Calculated properties

Calculations on monolayer NbOFCl (NbOI2 type, ordered Cl/F bridges, metals paired across the chlorine bridges) (in a form with the cell's two metals shifted opposite ways, on its own relaxed lattice) with LDA (remark: not checked against measurements; it has no polar well) yield an energy referenced to the polar configuration of -5.82 meV per 8-atom cell.